With rVV10, we obtain for ordered Sn₀.₅Ge₀.₅O (P4mm) (ε_biax = -1.5% in the (001) plane) a strain energy Es of 4.525 meV per atom and an average in-plane stress (tensile positive) of -2.813 GPa.
Calculations on InPt₂Sc (P4/mmm) with SOGGA yield a K0 of 166 GPa.
With DFT (r2SCAN), we obtain for In₂BaS₂Se₂ (Cccm) a V/N of 30.4 Å^3/atom.
Calculations on Rb₆OPo₂ (P3̄m1) with DD-r2SCANH yield a computed E_gap of 2.85 eV.
With DFT (PBEsol), we obtain for CuLi₄NBrCl (Imm2) a V/N of 16.1 Å^3/atom.
With DFT (PBEsol), we obtain for Hg₂Cd₄Se₂TeS₃ (C2) (remark: without LO-TO splitting) a highest-frequency Γ mode without LO–TO splitting of 269 cm⁻¹.
Calculations on ZnPt2In (Pmm2) (+1% biaxial strain in the (010) plane) with DFT (LDA) yield a V/N of 15.5 Å^3/atom.
With PET-OMAD-S (machine-learned potential), we obtain for Mg₂CaSb₂ (P3̄m1) (under 2 GPa) a K0 of 49 GPa.